Computed values

RuCoYB2 (space group #119) was studied in r²SCAN, where its ħω_p (intraband, unscreened) equals 2.72 eV, its smallest principal Drude plasma energy ħω_p equals 1.95 eV, its lowest plasmon excitation energy equals 15.94 eV, its solar absorptivity of the opaque material equals 51 %, its light transmittance τv of a 10 nm layer equals 32 % and its spectral extent of optical hyperbolicity equals 0.00 eV.